{"compound": "silicon dioxide (SiO2)", "space_group": "P6322", "system": "substitutional Sn on the Si site, 1 in 12", "method": "r2SCAN", "remark": "doubtful: it includes the strain energy of another functional's geometry", "substitutional energy [eV]": 5.04}
{"compound": "CdZnSnO4 (cadmium zinc tin oxide)", "space_group": "Pmc21", "system": "substitutional N on the O site (site 1 of 4), 12.5% N", "method": "PBE", "calculated gap between the highest occupied and lowest unoccupied levels [eV]": 0.000}